Calculated properties

ZrNb3CN3(11-20) (P3m1), 6.1 Å thick film by MS-B86bl => WF 3.65 eV
Ir5InGa4 intermetallic (P4/mmm), (110) facet, 8.5 Å thick film by r2SCAN+SOC => WF 4.97 eV
Ag2GaAl6 (C2/m), (100) surface, 16.9 Å film by r2SCAN+SOC => WF 4.13 eV
cobalt nickel silicide Co2NiSi3, (11-20)-cut slab, ~8 Å slab cut parallel to the {110} planes of the cubic parent structure by HSE => WF 4.98 eV
hafnium zirconium carbide HfZr4C5 (I4/mmm), (110) facet, 4.7 Å thick film by r²SCAN => WF 2.98 eV
CrGeO4(110) (I4_1md), 8.8 Å thick film by LDA => WF 6.62 eV
Mg5Pd intermetallic (P4/mmm), (110) facet, 9.1 Å thick film by SG4 => WF 3.74 eV
K2MgCoH6 (P-3m1), (11-20) surface, 5.7 Å film by r2SCAN+rVV10 => WF 2.58 eV
titanium tantalum zinc carbide TiTaZnC, (11-20)-cut slab, thickness: approx. 9 Å, indexing: ordered cell by MS-B86bl => WF 3.04 eV
Nb5Ni intermetallic, (010)-cut slab, roughly 13 Å in thickness, a {110} face of the cubic parent, outermost niobium substituted with tantalum by optB88-vdW => WF 4.38 eV
lanthanum cobalt antimonide LaCoSb2 (P4/nmm), (101) facet, 8.0 Å thick film by HSE (remark: doubtful) => WF 4.12 eV
PtAg3 intermetallic, (11-20)-cut slab, roughly 8 Å in thickness, a {110} face of the cubic parent, outermost silver substituted with gold by HSE => WF 4.77 eV